Within PBEsol, PtAu2In intermetallic (I-4m2) is found to have a resistivity times mean free path, ρλ (mean over directions) of 11.15 10⁻¹⁶ Ω m², a resistivity times mean free path, ρλ (in the basal plane) of 14.67 10⁻¹⁶ Ω m², a resistivity times mean free path, ρλ (along c) of 7.539 10⁻¹⁶ Ω m², a Poisson's ratio (Hill average) of 0.422, a longitudinal speed of sound in a polycrystal of 3.502 km/s and a transverse speed of sound in a polycrystal of 1.287 km/s.

Within PBEsol, lanthanum gold antimonide (LaAu4Sb) (F-43m) is found to have a resistivity times mean free path, ρλ (mean over directions) of 49.54 10⁻¹⁶ Ω m², a Poisson's ratio (Hill average) of 0.440, a longitudinal speed of sound in a polycrystal of 3.144 km/s, a transverse speed of sound in a polycrystal of 1.028 km/s and an elastic Debye temperature of 126.2 K.

zirconium copper silicide (Zr2Cu3Si) (R-3m) was studied in r2SCAN, where its resistivity times mean free path, ρλ (mean over directions) equals 15.25 10⁻¹⁶ Ω m², its resistivity times mean free path, ρλ (in the basal plane) equals 16.13 10⁻¹⁶ Ω m² and its resistivity times mean free path, ρλ (along c) equals 13.76 10⁻¹⁶ Ω m².

NaTl-type LiAl (biaxially strained by +1.5% in the (110) plane) was studied in r2SCAN+D3(BJ)-ATM (remark: doubtful: the differences between the cells may be largely numerical noise or rounding), where its resistivity times mean free path, ρλ (mean over directions) equals 42.10 10⁻¹⁶ Ω m².